DFT results

crystal, space group, functional, remark, energy at which direct absorption first reaches 1 per micrometre [eV], calculated absorption onset relative to the band gap [eV], energy at which direct absorption first reaches 10 per micrometre [eV], α at 589 nm (direct transitions only) [per μm], ideal solar conversion efficiency of a 0.5 micron thick PV cell without phonon-assisted absorption [%]
C8H7NdO9, P-1, r2SCAN+rVV10 shifted to the HSE06 gap, 4f levels left out, 6.30, 0.23, 6.87, 0.00, 0.0
NaPuO(AsO4), C2/c, r2SCAN shifted to the HSE06 gap, -, 3.25, 0.41, 3.38, 0.00, 2.4
C12H24MnN6O8, P-1, r2SCAN+rVV10 shifted to the HSE06 gap, -, 3.24, 0.19, 4.83, 0.00, 1.6
NiGdB5O10, P21/c, r2SCAN+U shifted to the HSE06 gap, -, 5.40, 0.17, 6.36, 0.00, 0.0
GaMnO3, Cmcm, r2SCAN+U shifted to the HSE06 gap, -, 3.31, 0.29, 4.44, 0.00, 2.0
TlNO2, P3121, r2SCAN shifted to the HSE06 gap, -, 3.06, 0.09, 3.74, 0.00, 3.7
MoY2Ba3O9, Immm, r2SCAN shifted to the HSE06 gap, -, 2.92, 0.15, 4.08, 0.00, 3.9
Cs2RbScBr6, Pmmn, r2SCAN+rVV10 shifted to the HSE06 gap, -, 4.88, 0.16, 5.01, 0.00, 0.0
UO6Se, P21/c, r2SCAN shifted to the HSE06 gap, -, 4.45, 0.06, 4.62, 0.00, 0.0
PbHgCl4, C2/c, r2SCAN+rVV10 shifted to the HSE06 gap, -, 4.11, 0.26, 4.21, 0.00, 0.0
TlK5F6, C2/m, r2SCAN shifted to the HSE06 gap + spin-orbit coupling, -, 5.74, 0.04, 5.74, 0.00, 0.0
C10H24N2NiO6, C2, r2SCAN+rVV10 shifted to the HSE06 gap, -, 5.94, 0.39, 7.19, 0.00, 0.0
Li3Ni(BO3)2, P-1, r2SCAN+U shifted to the HSE06 gap, -, 3.04, 0.00, 3.07, 0.00, 4.2
AcFrS2, R-3m, r2SCAN+rVV10 shifted to the HSE06 gap, -, 3.62, 0.11, 3.96, 0.00, 0.8
MgNa2SiSe4, I-4, r2SCAN+rVV10 shifted to the HSE06 gap, -, 3.68, 0.15, 4.24, 0.00, 0.7
Rb3I2Br, Immm, r2SCAN+rVV10 shifted to the HSE06 gap, -, 4.99, 0.07, 5.94, 0.00, 0.0
HfCsCl5, Immm, r2SCAN+rVV10 shifted to the HSE06 gap, -, 4.85, 0.26, 5.05, 0.00, 0.0
VScLiF6, P42nm, r2SCAN+U shifted to the HSE06 gap, -, 3.92, 0.21, 3.97, 0.00, 0.1
C22H22Cl2S2, P-1, r2SCAN+rVV10 shifted to the HSE06 gap, -, 3.40, 0.16, 3.42, 0.00, 1.4
RhNa3F6, P21/c, r2SCAN shifted to the HSE06 gap, -, 4.77, 0.09, 7.92, 0.00, 0.0
TiCoRb2S4, Fddd, r2SCAN+rVV10 shifted to the HSE06 gap, -, 2.83, 0.00, 3.06, 0.00, 6.0
C16H14N2O10, P-1, r2SCAN+rVV10 shifted to the HSE06 gap, -, 3.33, 0.02, 3.66, 0.00, 1.7
Bi2KRb2Cl9, P321, r2SCAN+rVV10 shifted to the HSE06 gap, -, 4.13, 0.04, 4.35, 0.00, 0.0
YbAl2S4, Cccm, r2SCAN shifted to the HSE06 gap, -, 3.32, 0.07, 3.68, 0.00, 2.0
TaLiO3, Pnma, r2SCAN shifted to the HSE06 gap, -, 4.93, 0.66, 5.49, 0.00, 0.0
FeSr2As2O6, C2/m, r2SCAN+U shifted to the HSE06 gap, -, 3.98, 0.72, 4.33, 0.00, 0.4
CrP3O9, C2/c, r2SCAN+U shifted to the HSE06 gap, -, 5.48, 0.09, 6.51, 0.00, 0.0
C7H4N3OTl, P-1, r2SCAN+rVV10 shifted to the HSE06 gap, -, 3.01, 0.11, 3.33, 0.00, 4.5
KTbMo2O8, Pbcn, r2SCAN shifted to the HSE06 gap, 4f levels left out, 5.25, 0.24, 5.48, 0.00, 0.0
Zn4V2O9, P-3c1, r2SCAN shifted to the HSE06 gap, -, 2.87, 0.03, 3.43, 0.00, 5.6
GdSO4Cl, P21/c, r2SCAN shifted to the HSE06 gap, -, 6.19, 0.15, 7.10, 0.00, 0.0
BrF5, Cmc21, r2SCAN+rVV10 shifted to the HSE06 gap, -, 5.40, 0.13, 5.41, 0.00, 0.0